When AuRhMn2Sb2 (P-4m2) is calculated with DFT (LDA), the mean density of states in a window of roughly ±0.2 eV centred on E_F is 0.275 states/eV per atom, the spin polarisation of the electronic states near the Fermi level is 98.05 % and the maximum site-projected spin moment is 3.660 Bohr magnetons. When SnGeO4 (I4_1/amd) is calculated with PET-OMat-S+D3(BJ) (machine-learned potential), the elastic constant C44 is 68.73 GPa, the Poisson's ratio ν_H in the Hill approximation is 0.326, the longitudinal acoustic velocity (polycrystalline average) is 6.737 km s⁻¹, the transverse acoustic velocity v_T in polycrystalline form is 3.426 km s⁻¹ and the θ_D from elastic constants is 503.5 K. We ran DFT (LDA) on Cl (Cmce) (+1.5% uniaxial strain along [100]) (remark: doubtful: the cell may not be fully relaxed) and found that its theoretical direct gap E_g,dir is 2.458 eV. When a 2D sheet of As2Sb2STe5 is calculated with DFT (PBEsol), the theoretical direct gap E_g,dir is 0.514 eV. When Sn2TiSc3N2 (P3m1) ((0001) in-plane biaxial strain of +0.8%) is calculated with r²SCAN+D3(BJ)-ATM, the atomic volume is 16.2 Å³/atom. When Ruddlesden-Popper strontium orthotitanate (shear strain of +3% between the [110] and [001] directions) is calculated with hybrid DFT (HSE06) (remark: doubtful), the hole eff. mass (directional harmonic avg.) is 1.456 m₀. We ran AM05 on SnAuPd (F-43m) and found that its atomic volume is 20.4 Å³/atom. We ran rVV10 on VZrS3Se (Pm) (-0.75% [010] uniaxial strain) and found that its atomic volume is 21.1 Å³/atom. We ran DFT (PBEsol) on TlBa2PCl2 (P-6m2) (-2.25% [1-100] uniaxial strain) and found that its strain energy per atom is 1.675 meV atom⁻¹ and its σ (uniaxial, tension positive) is -0.639 GPa. We ran DFT (PBEsol) on RuLa2LiO6 (C2/m) ((001) in-plane biaxial strain of -1.2%) and found that its net magnetization is 0.30 μ_B/atom. We ran HLE17 on Al3PtNi2 (P3m1) (+1% biaxial strain in (10-10), no Poisson relaxation) and found that its mean density of states in a window of roughly ±0.2 eV centred on E_F is 0.442 states/eV per atom. We ran AM05 on Al2NaAgTe4 (I-4) and found that its theoretical E_gap is 1.58 eV.